DFT results

1. Hf4TiS10 (C2/m): PBE+D3(BJ) average volume per atom 20.8 A^3/atom
2. In2AlPAs2 (Cm): PBE+D3(BJ) hole eff. mass (directional harmonic avg.) 0.094 m0
3. AuCu3-type LuGa3, (111) facet, film thickness 9.6 Å: PBEsol (remark: doubtful) N(E) within ~0.2 eV of E_F 0.528 states/eV per atom
4. thortveitite-type indium disilicate, (110) facet, film thickness 15.4 Å: LDA specific surface energy 1.13 J/m2
5. iridium monosilicide (P2_13, No. 198), (001) facet, film thickness 4.7 Å: r2SCAN (remark: doubtful: the gap is so narrow that the bands may be crossed or inverted) calculated band gap E_g 0.11 eV
6. W2MoN3 (Amm2), P substituting for N (next to 4 Mo and 2 W), under +1% of biaxial strain in the (001) plane ({10-10} on the underlying hexagonal axes), 6.67% P: PBEsol N(E) within ~0.4 eV of E_F 0.509 states/eV per atom
7. Mn2CdSi (P4/mmm, No. 123): PET-OMat-S (machine-learned potential) Voigt–Reuss–Hill shear modulus 28.19 GPa, VRH-averaged elastic modulus E 78.16 GPa, single-crystal elastic constant C11 199.1 GPa, single-crystal elastic constant C12 67.88 GPa, single-crystal elastic constant C13 98.56 GPa, single-crystal elastic constant C33 121.8 GPa
8. ordered Si0.5Ge0.5C (P-4m2, No. 115), neutral germanium-on-carbon antisite defect (Ge_C) (next to 2 Ge and 2 Si), 32-atom cell, chemical potentials of the pure elements: PET-OMat-S (machine-learned potential) formation energy E_f 3.57 eV
9. SnSi2CGe2 (P3m1), Ga substituting for Si (next to 4 Ge), 12.5% Ga: r2SCAN a-axis length 3.791 angstrom, lattice parameter c 9.420 angstrom, doped-site bond distance d_avg, averaged over the 4 nearest neighbours 2.381 angstrom, atomic volume change ΔΩ/Ω_0 0.403 %
10. ordered In0.75Ga0.25Te (Pm, No. 6): PET-MAD-S 1.6+D3(BJ) (machine-learned potential) average volume per atom 33.9 A^3/atom
11. lithium arsenide (P6/mmm, No. 191), neutral lithium vacancy (V_Li) (2-fold site), in the arsenic-rich limit, using a cell of 32 atoms: PBE+D3(BJ) (remark: doubtful: it includes the strain energy of another functional's geometry) formation energy E_f 1.47 eV
12. CsCl-type CsI (Pm-3m), (110) surface, 12.7 Å film: PBEsol conduction band minimum below the vacuum level 1.50 eV; vs experimental value: CsI (Pm-3m): electron affinity = 0.1 eV
13. monoclinic GaAlO3 (C2/m), (100) surface, 5.8 Å film: PBEsol average distance from each atom to its closest neighbor 1.840 angstrom, slab thickness between the outermost nuclei 4.038 angstrom, minimum interatomic distance 1.822 angstrom
14. zirconium nitride (P6_3/mmc, No. 194), carbon dopant on a nitrogen site (C_N), +0.8% (0001) epitaxial strain, dopant fraction 1/18: vdW-DF-C09 (remark: doubtful: it includes the strain energy of another functional's geometry) energy of substitution 2.70 eV
15. Si7Ge6Sn (Cm, No. 8), boron dopant on a silicon site (B_Si) (site 6 of 7), 1/21 substitution: r2SCAN calculated maximum gap around the Fermi energy 0.218 eV, calculated energy separation between the highest filled and lowest empty states 0.000 eV
16. HfSn4S10 (C2/m, No. 12), free-standing 2D crystal, 1 monolayer: LDA (remark: doubtful: the k-mesh, or the interpolation on it, may be too coarse) calculated band gap E_g 0.96 eV
17. zinc telluride: HSE06@PBE calculated maximum gap around the Fermi energy 1.894 eV, calculated energy separation between the highest filled and lowest empty states 1.894 eV; vs experimental value: band gap = 2.26 eV (cubic, 300 K)
18. Ti4CoAlN2 (P-6m2, No. 187), (11-20) facet, film thickness 5.9 Å: PET-OMat-S (machine-learned potential) specific surface energy 2.05 J/m2
19. Al12As9Sb2P (Pm, No. 6): PBE energy of mixing ΔE_mix (reference states: Al4As3Sb and Al4As3P, both in space group Pmm2) 4.212 meV/atom
20. GaPO4 (I-4), (100) surface, 7.4 Å film: PBEsol average distance from each atom to its closest neighbor 1.590 angstrom, slab thickness between the outermost nuclei 6.733 angstrom, minimum interatomic distance 1.461 angstrom
21. CuAl4, (001)-oriented slab, approximately 12 Å thick, {311} in cubic notation: r2SCAN+D3(BJ) N(E) within ~0.2 eV of E_F 0.373 states/eV per atom
22. Pb3HgSeTe3 (Amm2, No. 38): PBEsol average volume per atom 31.8 A^3/atom
23. AgSe (F-43m, No. 216), neutral silver-on-selenium antisite defect (Ag_Se), in the selenium-rich limit, using a cell of 32 atoms: PBE formation energy E_f 0.40 eV
24. ordered W0.5Mo0.5S0.25Se1.75 (Cm, No. 8), iodine dopant on a selenium site (I_Se) (site 7 of 7), 1/14 substitution: PBE+D3(BJ) energy of substitution 1.42 eV